Computed values

[detailed balance with unit sticking on optB88-vdW//rev-vdW-DF2] CH3NCNCH3 on the Si-terminated (111) surface of CoSi2 (remark: the same calculation in rev-vdW-DF2 missed its lab check on binding energies): log10 of the rate constant for desorption in s⁻¹ at 200 °C = -5.9, log10 of the rate constant for desorption in s⁻¹ at 300 °C = -1.6, log10 of the rate constant for desorption in s⁻¹ at 400 °C = 1.4
[detailed balance with unit sticking on optB88-vdW//rev-vdW-DF2] Al(CH3CH(CH2)CH3)2Br/γ-TiAl(110) (Al-terminated) (remark: the same calculation in rev-vdW-DF2 missed its lab check on binding energies; some starts fell apart, so it may be short-lived): log10 of the rate constant for desorption in s⁻¹ at 200 °C = 2.7, log10 of the rate constant for desorption in s⁻¹ at 300 °C = 5.5, log10 of the rate constant for desorption in s⁻¹ at 400 °C = 7.5
[detailed balance with unit sticking on RPBE//rev-vdW-DF2] atomic F adsorbed on Si/Ti-terminated C54-TiSi2(131) (axes a < b < c) (remark: the same calculation in rev-vdW-DF2 missed its lab check on binding energies): log10 of the rate constant for desorption in s⁻¹ at 200 °C = -43.2, log10 of the rate constant for desorption in s⁻¹ at 300 °C = -33.2, log10 of the rate constant for desorption in s⁻¹ at 400 °C = -26.1
[detailed balance with unit sticking on rev-vdW-DF2] SiO on the Ru/Si-terminated CsCl-type RuSi(110) surface (remark: this method missed its lab check on binding energies; a pose that displaces a surface atom is lower): log10 of the rate constant for desorption in s⁻¹ at 200 °C = -4.8, log10 of the rate constant for desorption in s⁻¹ at 300 °C = -1.3, log10 of the rate constant for desorption in s⁻¹ at 400 °C = 1.2
[detailed balance with unit sticking on optB88-vdW//rev-vdW-DF2] RuO4 adsorbed on the Ru (0001) facet (remark: the same calculation in rev-vdW-DF2 missed its lab check on binding energies; some starts fell apart, so it may be short-lived): log10 of the rate constant for desorption in s⁻¹ at 200 °C = -33.4, log10 of the rate constant for desorption in s⁻¹ at 300 °C = -24.8, log10 of the rate constant for desorption in s⁻¹ at 400 °C = -18.8
[detailed balance with unit sticking on optB88-vdW//rev-vdW-DF2] Al(N(CH3)2)3 adsorbed on Al-terminated θ-CuAl2(001) (remark: the same calculation in rev-vdW-DF2 missed its lab check on binding energies): log10 of the rate constant for desorption in s⁻¹ at 200 °C = -9.8, log10 of the rate constant for desorption in s⁻¹ at 300 °C = -4.7, log10 of the rate constant for desorption in s⁻¹ at 400 °C = -1.2
[detailed balance with unit sticking on RPBE//rev-vdW-DF2] NO on the Ni/Si-terminated NiSi(010) surface (b < a < c setting) (remark: the same calculation in rev-vdW-DF2 missed its lab check on binding energies): log10 of the rate constant for desorption in s⁻¹ at 200 °C = -1.7, log10 of the rate constant for desorption in s⁻¹ at 300 °C = 1.6, log10 of the rate constant for desorption in s⁻¹ at 400 °C = 3.9
[detailed balance with unit sticking on rev-vdW-DF2] Mo(C6H6)2 adsorbed on Si-terminated tetragonal MoSi2(112) (remark: this method missed its lab check on binding energies): log10 of the rate constant for desorption in s⁻¹ at 200 °C = 6.6, log10 of the rate constant for desorption in s⁻¹ at 300 °C = 8.4, log10 of the rate constant for desorption in s⁻¹ at 400 °C = 9.5
[detailed balance with unit sticking on rev-vdW-DF2] Al(C2H5)2F adsorbed on Al/Rh-terminated RhAl(110) (remark: this method missed its lab check on binding energies): log10 of the rate constant for desorption in s⁻¹ at 200 °C = -0.5, log10 of the rate constant for desorption in s⁻¹ at 300 °C = 2.9, log10 of the rate constant for desorption in s⁻¹ at 400 °C = 5.2
[detailed balance with unit sticking on r2SCAN+rVV10//rev-vdW-DF2] SiH3N(C(CH3)(NCH3))(CH3) on the CoSi(100) surface terminated by both Co and Si (remark: the same calculation in rev-vdW-DF2 missed its lab check on binding energies; some starts fell apart, so it may be short-lived; the slab's lower magnetic state isn't used): log10 of the rate constant for desorption in s⁻¹ at 200 °C = -11.6, log10 of the rate constant for desorption in s⁻¹ at 300 °C = -6.0, log10 of the rate constant for desorption in s⁻¹ at 400 °C = -2.1
[detailed balance with unit sticking on RPBE//rev-vdW-DF2] atomic I adsorbed on Ni-terminated δ-Ni2Si(100) (axes b < a < c) (remark: the same calculation in rev-vdW-DF2 missed its lab check on binding energies): log10 of the rate constant for desorption in s⁻¹ at 200 °C = -12.5, log10 of the rate constant for desorption in s⁻¹ at 300 °C = -7.8, log10 of the rate constant for desorption in s⁻¹ at 400 °C = -4.6
[detailed balance with unit sticking on RPBE//rev-vdW-DF2] CHCOH adsorbed on Rh(211) (remark: the same calculation in rev-vdW-DF2 missed its lab check on binding energies): log10 of the rate constant for desorption in s⁻¹ at 200 °C = -10.3, log10 of the rate constant for desorption in s⁻¹ at 300 °C = -5.3, log10 of the rate constant for desorption in s⁻¹ at 400 °C = -1.8